Computed values

formula, system, functional, remark, result
uncovered (111) face of CoSi2 with a terminal silicon–cobalt–silicon trilayer, "surface Co atom (bonded to 7 Si, and to Al of the adsorbate; 0.6 Å below the adsorbate-free surface's top heavy atom) beside reacted AlMe2Cl (split into CH3AlCl (on Co and Si) and CH3 (on Si)), surface coverage 0.91 nm⁻²", r²SCAN on r²SCAN+rVV10 geometries, other products may be lower, "ground-state Bader charge of Co -1.57 e; net Bader charge of the core-ionized cobalt atom, core-hole charge included -1.16 e"
bare (0001)-oriented cobalt surface, "surface Co atom (bonded to 9 Co, and to Mo of the adsorbate; 0.1 Å below the adsorbate-free surface's top heavy atom) beside reacted MoOCl4 (split into Cl2MoO (on Co) and 2 × Cl (on Co)), surface coverage 1.19 nm⁻²", r²SCAN on r²SCAN+rVV10 geometries, other products may be lower, "ground-state Bader charge of Co -0.27 e; net Bader charge of the core-ionized cobalt atom, core-hole charge included -0.31 e; ground-state local spin moment of Co 1.35 Bohr magnetons; on-site spin magnetic moment μs of Co (XPS final state, with core hole) 0.26 Bohr magnetons"